{"compound": "As1 Cs1 F3 I1", "space_group": "C2/m", "method": "r2SCAN", "avg. Bader charge (Cs) [e]": 0.92, "avg. Bader charge (As) [e]": 1.90, "avg. Bader charge (I) [e]": -0.64, "avg. Bader charge (F) [e]": -0.73}
{"compound": "Cs2PbMgI6", "space_group": "Fm-3m", "method": "r2SCAN+rVV10", "avg. Bader charge (Cs) [e]": 0.86, "avg. Bader charge (Pb) [e]": 1.04, "avg. Bader charge (Mg) [e]": 1.68, "avg. Bader charge (I) [e]": -0.74}
{"compound": "Ca2 Co1 N1 Zn1", "space_group": "P4/mmm", "method": "r2SCAN", "avg. Bader charge (Ca) [e]": 1.34, "avg. Bader charge (Co) [e]": -0.03, "avg. Bader charge (Zn) [e]": -1.08, "avg. Bader charge (N) [e]": -1.56}
{"compound": "LaRu2Zn2C", "space_group": "P4/mmm", "method": "r2SCAN", "avg. Bader charge (La) [e]": 1.55, "avg. Bader charge (Ru) [e]": -0.10, "avg. Bader charge (Zn) [e]": -0.14, "avg. Bader charge (C) [e]": -1.06}
{"compound": "Sc2MoRu5B2", "space_group": "P4/mbm", "method": "r2SCAN", "avg. Bader charge (Sc) [e]": 1.60, "avg. Bader charge (Mo) [e]": 0.64, "avg. Bader charge (Ru) [e]": -0.63, "avg. Bader charge (B) [e]": -0.34}
{"compound": "Mn2(CO3)3", "space_group": "P1", "method": "r2SCAN+U", "avg. Bader charge (Mn) [e]": 1.90, "avg. Bader charge (C) [e]": 2.40, "avg. Bader charge (O) [e]": -1.22}
{"compound": "Sc1 Y2 Zn6", "space_group": "P6/mmm", "method": "r2SCAN", "avg. Bader charge (Y) [e]": 1.62, "avg. Bader charge (Sc) [e]": 1.55, "avg. Bader charge (Zn) [e]": -0.80}
{"compound": "CrFe3P4", "space_group": "Pm", "method": "r2SCAN", "avg. Bader charge (Cr) [e]": 0.91, "avg. Bader charge (Fe) [e]": 0.43, "avg. Bader charge (P) [e]": -0.55}
{"compound": "Cs5 I4 N2", "space_group": "P2/m", "method": "r2SCAN+rVV10", "avg. Bader charge (Cs) [e]": 0.80, "avg. Bader charge (N) [e]": -0.39, "avg. Bader charge (I) [e]": -0.81}
{"compound": "BaAgGa11", "space_group": "C2/m", "method": "r2SCAN", "avg. Bader charge (Ba) [e]": 1.22, "avg. Bader charge (Ag) [e]": -0.38, "avg. Bader charge (Ga) [e]": -0.08}
{"compound": "Fe4 Ir1 Ni15", "space_group": "P4/mmm", "method": "r2SCAN", "avg. Bader charge (Fe) [e]": 0.52, "avg. Bader charge (Ni) [e]": -0.10, "avg. Bader charge (Ir) [e]": -0.54}
{"compound": "C22H32N4O4", "space_group": "P-1", "method": "r2SCAN+rVV10", "avg. Bader charge (C) [e]": 0.24, "avg. Bader charge (H) [e]": 0.15, "avg. Bader charge (O) [e]": -1.26, "avg. Bader charge (N) [e]": -1.25}